{"formula": "Li6Si2O7", "sg": "P-421m", "xc": "DFT-r2SCAN", "field gradient Vzz (Si) [×10²¹ V/m²]": 3.54, "field gradient's asymmetry (Si)": 0.17}
{"formula": "Fr2NiF5", "sg": "P4/mmm", "xc": "r2SCAN+U", "mean spins with what they induce (Ni) [μB]": 1}